First-principles data

Q: What does PBEsol+D3(BJ) give for Sb2Te2SeS (space group P-1, No. 2) (remark: doubtful: it includes the strain energy of another functional's geometry)?
A: The E_form is -0.13 eV atom⁻¹.

Q: What does GGA-PBEsol give for PtPdSi (space group F-43m, No. 216)?
A: The mean atomic volume is 15.2 Å³/atom.

Task: estimate the GGA-PBEsol result for In4As2PSb (space group I-4, No. 82).
Answer: mean atomic volume 28.9 Å³/atom

Q: What does HSE06 give for Hf6NiGe2 (space group P-62m) (+0.5% uniaxial strain along [0001])?
A: The calculated electronic band gap is 0.00 eV.